compound	symmetry	system	method	computed largest gap near EF [eV]	computed gap between the highest occupied and lowest unoccupied levels [eV]
Ga3P2As	Pmn21	neutral Ga vacancy (next to 3 As and 1 P), 24-atom cell	DFT (LDA)	0.432	0.000
tetragonal ordered In0.75Ga0.25Sb	P-4m2, #115	Mg atom occupying a Ga lattice site (Mg_Ga), 1 in 4	hybrid DFT (HSE06)	0.386	0.000